Si: silicon with 1 B and 1 Si added, structure 230bba was studied in PBEsol, where its energy from the start equals -0.39 eV.